Simulation summary

orthorhombic TlBaMg$_{3}$V$_{3}$O$_{12}$ in No. 74 by r²SCAN → V/N 13.4 Å^3/atom
monoclinic Gd$_{2}$MoO$_{6}$ by r²SCAN → V/N 13.2 Å^3/atom
trigonal Pt$_{2}$SnS$_{6}$ in No. 156 by r2SCAN+rVV10 → V/N 20.4 Å^3/atom
cubic TiSi$_{31}$C$_{32}$ in No. 215 by HSE06 → V/N 10.4 Å^3/atom
monoclinic BaCa$_{2}$MgCd$_{5}$AsP$_{5}$ in No. 8 by r²SCAN → V/N 23.7 Å^3/atom
trigonal ZnBeMn$_{2}$Ga$_{4}$Mo$_{3}$O$_{16}$ in No. 156 by HSE06 → V/N 10.6 Å^3/atom
orthorhombic TlInO$_{2}$ in No. 46 by r²SCAN → V/N 18.6 Å^3/atom
monoclinic Ga$_{3}$SiCN$_{3}$ in No. 6 by r²SCAN → V/N 11.0 Å^3/atom
rhombohedral Sc$_{8}$O$_{7}$ in No. 166 by r²SCAN → V/N 11.9 Å^3/atom
rhombohedral Y$_{6}$Sc$_{7}$Te$_{14}$ in No. 148 by r²SCAN → V/N 28.1 Å^3/atom
ZrSnSi2Se6 in Pc by r2SCAN+rVV10 → V/N 24.5 Å^3/atom
Sb2TeS2 in Pm by r2SCAN+rVV10 → V/N 27.8 Å^3/atom